First-principles data

[PBEsol ΔSCF on r2SCAN+rVV10 geometries] OH-terminated α-cristobalite SiO2(101) bearing 4.9 single Si–OH groups per square nanometer, O atom (in C4H10AlO4; bonded to O and C; accepting an H bond from O) of the adsorbed product of the step O-AlMe(OiPr)* + O3 → O-Al(OiPr)(CH2-OOOH)* (earlier: AlMe2(OiPr) monomer binds at O-H and loses Me as CH4), coverage = 0.61/nm2 (remark: its lab check passed, but had no case like this; the product may have lower forms): BE(O 1s) relative to E_vac of the surface prior to adsorption (single-line experimental calibration) = 540.11 eV, EB(O 1s) − EB(substrate O 1s) = 2.17 eV
[LAK on r2SCAN geometries] amorphous phase of InGaZnO4 (3 K/ps quench), Ga atom (bonded to 4 O; 3.22 Å from the defect) at an O vacancy (charge 0; the missing O was bonded to 2 Ga and 1 Zn; nearest metals Zn at 1.4 Å, Ga at 1.6 Å, Ga at 2.6 Å, Ga at 3.2 Å and Zn at 3.5 Å) (remark: such values missed their lab check; a learned potential made the glass; the sign means little, as η is near 1): ⁷¹Ga C_Q = 13.4 MHz
[PBEsol ΔSCF on r2SCAN+rVV10 geometries] bare RuAl(110) surface, Si atom (bonded to 4 F, and to 2 Ru of the surface) of intact adsorbed SiF4, coverage = 1.00/nm2 (remark: not checked against measurements; partly dissociated, with a bond stretched by over 18%; at best metastable, as a reacted form is lower): Si 2p3/2 binding energy shift relative to Si bonded to 4 F in gas-phase SiF4, with the work function of the adsorbate-free surface added = -5.04 eV
[r2SCAN+rVV10] freestanding HfO2 membrane with (101) faces and 8 cation layers, derived from the polar oIII polymorph (Pca2_1), polar direction c, N-for-O substitution on the positive side and F-for-O on the negative side, each at 1 per 36 Å² (remark: not checked against measurements): relative change in interlayer spacing from the bulk value for cation layers 1 and 2 (layer 1 at the positive face of the polarisation) = -7.0 %, relative change in interlayer spacing from the bulk value for cation layers 2 and 3 (layer 1 at the positive face of the polarisation) = -0.1 %, relative change in interlayer spacing from the bulk value for cation layers 3 and 4 (layer 1 at the positive face of the polarisation) = 1.4 %, relative change in interlayer spacing from the bulk value for cation layers 4 and 5 (layer 1 at the positive face of the polarisation) = 0.4 %, relative change in interlayer spacing from the bulk value for cation layers 5 and 6 (layer 1 at the positive face of the polarisation) = -1.7 %, relative change in interlayer spacing from the bulk value for cation layers 6 and 7 (layer 1 at the positive face of the polarisation) = 5.7 %